Crystal; Symmetry; System; Theory; Remark; Result
PtRh3; P4/mmm; on the lattice of PtAu3; PBEsol+SOC; -; "density of states within about 0.2 eV of the Fermi level 1.940 states/eV per atom; mean Fermi velocity 2.786 10⁵ m/s"
Ga2Al2N3P; No. 156; -; AM05; -; density of states within about 0.2 eV of the Fermi level 0.088 states/eV per atom
NbAu2; No. 191; -; rMS-RPBEl; -; "density of states within about 0.2 eV of the Fermi level 0.316 states/eV per atom; mean Fermi velocity 6.266 10⁵ m/s"
Mo3Ag; No. 65; -; HSE06; -; "density of states within about 0.2 eV of the Fermi level 0.467 states/eV per atom; mean Fermi velocity 7.470 10⁵ m/s"
RhCo2Sn; No. 123; -; HSEsol; -; "density of states within about 0.2 eV of the Fermi level 0.302 states/eV per atom; spin polarisation near the Fermi level -14.06 %; largest spin moment on one atom 1.905 μB"
TiAuSi2; No. 123; -; HISS+SOC; -; "density of states within about 0.2 eV of the Fermi level 0.340 states/eV per atom; mean Fermi velocity 6.009 10⁵ m/s"
Nb2CSi; No. 44; same cell size and shape as W2CSi; r2SCAN; doubtful: the cells may differ in a second way, such as a distortion that only some of them made, so their differences needn't come from the stated change; "density of states within about 0.2 eV of the Fermi level 0.417 states/eV per atom; mean Fermi velocity 3.722 10⁵ m/s; Drude plasma energy (mean over directions) 3.738 eV; resistivity times mean free path, ρλ (mean over directions) 15.37 10⁻¹⁶ Ω m²"
MgTaZn; No. 129; -; HISS+SOC; -; density of states within about 0.2 eV of the Fermi level 0.324 states/eV per atom
In2Te; No. 164; -; PBEsol; -; "density of states within about 0.2 eV of the Fermi level 0.345 states/eV per atom; mean Fermi velocity 8.561 10⁵ m/s; shear modulus (Hill average) 16.74 GPa; Young's modulus (Hill average) 42.71 GPa; elastic constant C11 52.59 GPa; elastic constant C12 8.79 GPa"
ScPtGa; No. 194; same cell size and shape as TiPtGa; BEEF-vdW; -; density of states within about 0.2 eV of the Fermi level 0.544 states/eV per atom
BaLaAu2As2; No. 164; same cell size and shape as BaLaNi2As2; SCAN; -; density of states within about 0.2 eV of the Fermi level 0.297 states/eV per atom
TaFe2In; No. 225; -; LDA; -; "density of states within about 0.2 eV of the Fermi level 0.303 states/eV per atom; mean Fermi velocity 1.968 10⁵ m/s"